{"compound": "La2Ru3Fe3Si4", "space_group": "P2/m", "system": "[010] axis strained by -1.5%, remaining dimensions unchanged", "method": "DFT (r2SCAN)", "density of states within about 0.4 eV of the Fermi level [states/eV per atom]": 0.565, "spin polarisation near the Fermi level [%]": -37.17, "largest spin moment on one atom [μB]": 1.966}
{"compound": "Li2ZnTiH8", "space_group": "P-1", "system": "+1.5% uniaxial deformation along [001]", "method": "DFT-PBEsol", "remark": "doubtful", "mean electron effective mass [electron masses]": 1.39}
{"compound": "ZrSeTe", "system": "2D sheet, ΔL/L0 = +2% along the in-plane direction orthogonal to a shortest lattice vector, other dimensions clamped", "method": "DFT-PBEsol", "density of states within about 0.2 eV of the Fermi level [states/eV per atom]": 0.238, "energy relative to the unstrained cell [meV/atom]": 1.677, "uniaxial stress, positive in tension [N/m]": 0.951}
{"compound": "orthorhombic tridymite (silicon(IV) oxide)", "space_group": "C222_1", "system": "-1% uniaxial deformation along [100]", "method": "DFT (r2SCAN)", "mean electron effective mass [electron masses]": 0.55, "expt.": "SiO2 (amorphous): electron mass = 0.5 m_e (film, tunnelling effective mass, thermally grown thin oxide, Fowler-Nordheim tunnelling)"}
{"compound": "Hf2ZrTiO8", "space_group": "C222", "system": "+2.4% biaxial strain parallel to (001)", "method": "PET-OMAD-S (machine-learned potential)", "energy relative to the unstrained cell [meV/atom]": 8.471, "mean in-plane stress, positive in tension [GPa]": 4.268}
{"compound": "cubic boron monoarsenide", "system": "applied [001]–[110] shear of +2.25%", "method": "TPSS", "energy relative to the unstrained cell [meV/atom]": 3.183, "shear stress [GPa]": 3.260}
{"compound": "SrZnTe2", "space_group": "P3m1", "system": "0.5 GPa", "method": "DFT-PBE", "hole mass (harmonic mean over directions) [m_e]": 0.625}
{"compound": "manganese mononitride", "space_group": "Fm-3m", "method": "DFT-PBEsol", "remark": "not the ground state", "net magnetic moment [μB per atom]": 1.35}
{"compound": "MgZn5O6", "space_group": "P-4m2", "method": "DFT-PBE", "volume [Å³ per atom]": 12.4}
{"compound": "CsVMo2O8", "space_group": "P-3m1", "system": "8 GPa", "method": "HSE03", "calculated band gap [eV]": 0.00}
{"compound": "AgAu2", "space_group": "Cmmm", "method": "PBE+D3(BJ)", "density of states within about 0.4 eV of the Fermi level [states/eV per atom]": 0.263}
{"compound": "Rb5AgTe3", "space_group": "P-62m", "method": "GLLB-SC", "remark": "doubtful", "hole mass (harmonic mean over directions) [m_e]": 3.151}
{"compound": "ordered RuGe0.25Si0.75", "space_group": "R3", "system": "+0.5% biaxial strain parallel to (0001)", "method": "PET-OMat-S (machine-learned potential)", "volume [Å³ per atom]": 13.7}
{"compound": "cadmium indium selenide", "space_group": "I-4m2", "method": "DFT-PBE", "formation energy [eV per atom]": -0.38}
{"compound": "NbN", "space_group": "P63mc", "method": "DFT (r2SCAN)", "density [g/cm³]": 6.808, "mean distance to the nearest neighbour [Å]": 1.965, "lattice constant a [Å]": 3.172, "lattice constant c [Å]": 5.985, "shortest distance from Nb to another atom [Å]": 1.965, "expt.": "NbN (cubic, Fm-3m): density = 8.47 g/cm³ (298 K)"}
{"compound": "NaLiNb2O6", "space_group": "R3", "method": "HSE06@PBE", "calculated band gap [eV]": 5.08}